Computed values

| Compound | Symmetry | Case | Theory | Remark | Voronoi atomic spin population ρ [electrons] |
|---|---|---|---|---|---|
| o-hafnia | Pca21, no. 29 | complex formed by a C-on-O substitution and a F-on-O substitution, charge 0, spin 1/2, on the O site with 3 Hf at a mean 2.10 Å and the O site with 4 Hf at a mean 2.18 Å, about C1 symmetry, nucleus: F with 3 Hf at 2.19 to 2.29 Å and 1 O at 2.44 Å, part of the defect, 2.79 Å from the atom with the most spin | PBEsol on HSE06 geometries | this charge is never the stable one; the electron may be partly the host's own | 0.001 |